At the RPBE at r2SCAN's lattice level, the N-O pair (N$_{\mathrm{C}}$–O$_{\mathrm{C}}$) in diamond (carbon) (charge 0, Cs symmetry) shows an average O–C bond length over 2 bonds to the defect O of 1.411 Å and an average N–C bond length over 3 bonds to the defect N of 1.451 Å.